Calculated properties

## dinickel silicide (Ni$_2$Si) (I4/mmm, no. 139)
optB88-vdW results
mean density of states in a window of roughly ±0.4 eV centred on E$_F$: 0.555 states/eV per atom

## Ga$_4$Cr (Im$\bar{3}$m, no. 229), $\mathrm{Va_{Cr}}^{0}$, 25-atom cell
PBEsol results
mean density of states in a window of roughly ±0.4 eV centred on E$_F$: 0.380 states/eV per atom

## Al$_3$Pd$_2$IrY$_3$ (P31m, no. 157), $\mathrm{Au_{Pd}}$, 1 in 6
r2SCAN results
remark: doubtful: the average over energy may be far from the value at the Fermi level itself, and can even change the other way
mean density of states in a window of roughly ±0.4 eV centred on E$_F$: 0.649 states/eV per atom

## Pd2AuSn4 (R-3m)
OFR2 results
mean density of states in a window of roughly ±0.4 eV centred on E$_F$: 0.356 states/eV per atom

## Mo$_5$Nb$_7$ (Cmmm, no. 65), $\mathrm{N_{i}}^{0}$, 24-atom cell
r2SCAN results
mean density of states in a window of roughly ±0.4 eV centred on E$_F$: 0.643 states/eV per atom

## YRhGa (Pnma), In substituting for Ga, 1 in 8
HSE06 results
mean density of states in a window of roughly ±0.4 eV centred on E$_F$: 0.436 states/eV per atom

## NiFeZr$_4$ (I422, no. 97), $\mathrm{Cu_{Ni}}$, 1 in 4
HSE06 results
mean density of states in a window of roughly ±0.4 eV centred on E$_F$: 0.729 states/eV per atom

## Ag$_5$Pd$_2$ (C2/m, no. 12)
MS1 results
mean density of states in a window of roughly ±0.4 eV centred on E$_F$: 0.289 states/eV per atom

## SnLa$_5$Ge$_2$ (Fmmm, no. 69), $\mathrm{Va_{La}}^{0}$ (14-fold site), 32-atom cell
HSE06 results
mean density of states in a window of roughly ±0.4 eV centred on E$_F$: 0.785 states/eV per atom

## La5CuBi3 (P63/mcm), Ag substituting for Cu, 1 in 4
GAM results
mean density of states in a window of roughly ±0.4 eV centred on E$_F$: 1.403 states/eV per atom

## NbTi$_2$Zr$_4$N$_7$ (R$\bar{3}$m, no. 166), $\mathrm{Sc_{Zr}}$ (site 2 of 2), 25% Sc
r2SCAN+rVV10+SOC results
mean density of states in a window of roughly ±0.4 eV centred on E$_F$: 0.348 states/eV per atom

## Au$_2$Nb (P6/mmm, no. 191), $\mathrm{Cd_{Nb}}$, 1 in 9
r2SCAN results
mean density of states in a window of roughly ±0.4 eV centred on E$_F$: 0.395 states/eV per atom

## VWGeSi3 (Amm2), neutral Ge vacancy, 36-atom cell
HISS+SOC results
mean density of states in a window of roughly ±0.4 eV centred on E$_F$: 0.307 states/eV per atom

## MnRhPt6 (I4/mmm)
OFR2 results
mean density of states in a window of roughly ±0.4 eV centred on E$_F$: 1.097 states/eV per atom
maximum spin magnetic moment on a single atom: 3.960 μB

## VNb$_4$C$_2$N$_3$ (P3m1, no. 156)
HSE06 results
mean density of states in a window of roughly ±0.4 eV centred on E$_F$: 0.373 states/eV per atom

## SnSi$_4$Ge$_5$ (R3m, no. 160), $\mathrm{Li_{i}}^{0}$, 30-atom cell
vdW-DF3-opt2 results
remark: doubtful
mean density of states in a window of roughly ±0.4 eV centred on E$_F$: 0.204 states/eV per atom

## Ru4Ir5 (I4/mmm), neutral Ir vacancy (next to 6 Ir and 6 Ru), 27-atom cell
r2SCAN results
mean density of states in a window of roughly ±0.4 eV centred on E$_F$: 0.953 states/eV per atom

## B20 nickel monosilicide, $\mathrm{Be_{Si}}$, 25% Be
r2SCAN results
mean density of states in a window of roughly ±0.4 eV centred on E$_F$: 0.302 states/eV per atom

## AlInIr$_6$ (P4/mmm, no. 123), $\mathrm{Va_{In}}^{0}$, 32-atom cell
PBEsol results
mean density of states in a window of roughly ±0.4 eV centred on E$_F$: 0.987 states/eV per atom

## Ta3Ir4Al (P4/mmm)
r2SCAN results
mean density of states in a window of roughly ±0.4 eV centred on E$_F$: 0.577 states/eV per atom

## Ni2PO5 (Fddd), neutral Ni-on-P antisite, 32-atom cell
r2SCAN results
mean density of states in a window of roughly ±0.4 eV centred on E$_F$: 0.291 states/eV per atom
spin polarization near the Fermi level: -3.87 %
total spin magnetic moment of the cell: 1.337 μB
maximum spin magnetic moment on a single atom: 1.390 μB

## Ti2Cu3 (I4/mmm)
HSE06 results
mean density of states in a window of roughly ±0.4 eV centred on E$_F$: 0.433 states/eV per atom
spin polarization near the Fermi level: -10.67 %
maximum spin magnetic moment on a single atom: 0.632 μB

## (100)-oriented orthorhombic VCaO$_3$ surface (Pnma, no. 62), 10.6 Å film
r2SCAN results
mean density of states in a window of roughly ±0.4 eV centred on E$_F$: 0.199 states/eV per atom
spin polarization near the Fermi level: 95.47 %
maximum spin magnetic moment on a single atom: 1.244 μB

## Ni$_2$LaGeN (C2/c, no. 15), $\mathrm{Va_{N}}^{0}$, 30-atom cell
r2SCAN results
mean density of states in a window of roughly ±0.4 eV centred on E$_F$: 0.576 states/eV per atom